Simulation summary

Sc3VO6 in R-3
functional: r²SCAN+U
remark: the magnetic order is undecided
magnetic moment per atom: 0.2 μB per atom

W3Pb in Cmcm
functional: r2SCAN
magnetic moment per atom: 0.0 μB per atom

AlF in P321
functional: r2SCAN
magnetic moment per atom: 0.0 μB per atom

Th4Pt4CdBi in #83
functional: r2SCAN
magnetic moment per atom: 0.0 μB per atom